First-principles data

Task: estimate the rev-vdW-DF2 result for the reaction cyclo[CH(SiCl)CHCHCHCH]* → cyclo[CH(Si)CHCHCHCH]* + Cl* on Co/Si-terminated CoSi(100) (remark: the saddle has no imaginary mode on a rigid slab; the saddle is mainly another motion than the bond's breaking).
Answer: Cl-Si distance in the transition state (breaking bond) 3.97 Å, net Bader charge on the adsorbate in the transition state -0.31 e and zero-point correction to the forward barrier -0.01 eV